At the DD-RSH-CAM level, B on Se's site in zinc-blende ZnSe in F-43m shows a distance between B and its nearest neighbor Zn in the -2 charge state of 2.03 Å and a B off-site displacement, q = -2 of 0.08 Å.